Simulation summary

DFT (r2SCAN) predicts that K$_2$BaBeI$_4$Br$_2$ [Cmc2$_1$] has a net magnetization of 0.00 Bohr magnetons per atom. DFT (r2SCAN) gives Hf$_4$C$_3$Cl$_2$ [P-3m1] a net magnetization of 0.00 Bohr magnetons per atom. DFT (r2SCAN) predicts that Sc3SiN [Pm-3m] has a net magnetization of 0.00 Bohr magnetons per atom. DFT (r2SCAN) predicts that MgTi2WN4 [P63/mmc] has a net magnetization of 0.00 Bohr magnetons per atom. DFT (r2SCAN) gives Mg4NiGa12 [Im-3m] a net magnetization of 0.00 Bohr magnetons per atom. r²SCAN+U gives Ni$_2$TaBO$_6$ [Pnma] a net magnetization of 0.00 Bohr magnetons per atom. DFT (r2SCAN) gives Sr$_2$AlWO$_6$ [Fm-3m] a net magnetization of 0.10 Bohr magnetons per atom. r²SCAN+U gives Na$_2$NiTiO$_4$ [C2/c] a net magnetization of 0.00 Bohr magnetons per atom. HSE06+D3 gives Sn$_2$SbS$_2$I$_3$ [Cmc2$_1$] a net magnetization of 0.00 Bohr magnetons per atom. DFT (r2SCAN) gives KTeO3 [I4] a net magnetization of 0.00 Bohr magnetons per atom. rev-vdW-DF2 gives AlGeSe$_3$ [R-3] a net magnetization of 0.00 Bohr magnetons per atom. DFT (r2SCAN) gives Cr2Nb8Mo4O7 [P4/mmm] a net magnetization of 0.00 Bohr magnetons per atom.